r²SCAN+rVV10 run on rhombohedral SrPb2P2 (space group R-3m, #166) finished: nearest neighbours (Pb–P) = 2.78 Å, nearest neighbours (Sr–P) = 3.07 Å
r²SCAN+rVV10 run on Cs2CdSn3Se8 (space group P212121) finished: nearest neighbours (Sn–Se) = 2.48 Å, nearest neighbours (Cd–Se) = 2.64 Å, nearest neighbours (Cs–Se) = 3.65 Å
r²SCAN+rVV10 run on monoclinic silicon arsenide finished: nearest neighbours (Si–Si) = 2.33 Å, nearest neighbours (Si–As) = 2.37 Å
DFT-r2SCAN run on chalcopyrite silver aluminum sulfide (space group I-42d, #122) finished: nearest neighbours (Al–S) = 2.26 Å, nearest neighbours (Ag–S) = 2.57 Å
DFT-r2SCAN run on rhombohedral Mn3V(PO4)6 (space group R3, #146) finished: nearest neighbours (P–O) = 1.52 Å, nearest neighbours (V–O) = 1.83 Å, nearest neighbours (Mn–O) = 1.86 Å
DFT-r2SCAN run on BaY2O4 (space group Pnma) finished: nearest neighbours (Y–O) = 2.25 Å, nearest neighbours (Ba–O) = 2.71 Å
r²SCAN+U+rVV10 run on monoclinic Tl2CoBr2F2 (space group C2/m, #12) finished: nearest neighbours (Co–F) = 1.97 Å, nearest neighbours (Tl–F) = 2.62 Å, nearest neighbours (Co–Br) = 2.66 Å
DFT-r2SCAN run on NiAs-type IrSn (space group P63/mmc) finished: nearest neighbours (Ir–Sn) = 2.70 Å